Simulation summary

formula; space group; functional; cell volume per atom [Å³/atom]
Ca3In2O6; Pmc2_1, orthorhombic; r2SCANh; 13.2
PbSe2; P-3m1; optB86b-vdW; 26.3
Ge2SiP3; C2/m, monoclinic; r2SCAN+D4; 21.3
HgBeTe2; I-42d, tetragonal; r2SCAN; 28.2